DFT results

Crystal & Symmetry & Functional & Highest spin moment in any atom-centred sphere [μ_B] & Energy difference E$_{non}$-AM − E$_{AM}$ between the most stable non-altermagnetic and altermagnetic orders [meV per magnetic atom] \\
\hline
BiCu$_6$O$_8$ & Fm$\bar{3}$m, #225 & r2SCAN+U & 0.64 & -6.0 \\